DFT results

crystal	symmetry	functional	remark	result
Li<sub>2</sub>PmYS<sub>4</sub>	#10	HSE06 hybrid DFT	4f levels left out	calculated direct band gap 2.76 eV
KGdCuO<sub>3</sub>	#12	r2SCAN meta-GGA	-	mean-field estimate of the ordering temperature 455 K; Weiss constant θ -13 K
KTl<sub>3</sub>Mn<sub>2</sub>Cl<sub>9</sub>	#164	r2SCAN+U+rVV10	-	average atomic basin volume of potassium from Bader analysis 20.9 Å3; average atomic basin volume of thallium from Bader analysis 31.8 Å3; average atomic basin volume of manganese from Bader analysis 10.1 Å3; average atomic basin volume of chlorine from Bader analysis 29.0 Å3
GaV<sub>2</sub>O<sub>5</sub>	#15	r2SCAN+U	-	ΔE to next VB (same spin) 0.29 eV